Simulation summary

Pt₁₂W(001) (#204), film thickness 3.7 Å | r2SCAN+D3(BJ) | work function: 5.36 eV
Al₂Cu₃Pt₂(11-20) (#160), film thickness 4.1 Å | HSE06 | work function: 4.61 eV
CuGeTi(11-20) (#186), film thickness 4.1 Å | r2SCAN | work function: 4.36 eV
BaPtAl2 (R3m), (11-20) surface, 8.7 Å film | optB88-vdW | work function: 3.27 eV
Pd₂Pt₃(110) (#139), film thickness 3.9 Å | N12 | work function: 5.22 eV
CoLaNiP₂, thin film exposing the (100) face, around 8 angstroms thick, outermost lanthanum swapped out for scandium | PBEsol | work function: 4.61 eV
N₂Ti₃Zr(010) (#38), film thickness 3.5 Å | MS1 | work function: 3.72 eV
CaCuGa₂Pd(100) (#119), film thickness 6.4 Å | r2SCAN | work function: 3.85 eV